Computed values

crystal  space group  theory  alloy formation enthalpy from the P2/m parent compounds Co3Ni5 and Fe3Ni5 [meV atom⁻¹]  polycrystalline Poisson's ratio ν (Hill average)  longitudinal wave velocity of the polycrystalline aggregate [km s⁻¹]  transverse sound velocity vt of the polycrystalline aggregate [km s⁻¹]  elastic Debye temperature θD [K]
FeCo2Ni5  P2/m, #10  DFT (PBEsol)  -1.727  0.290  6.404  3.480  528.1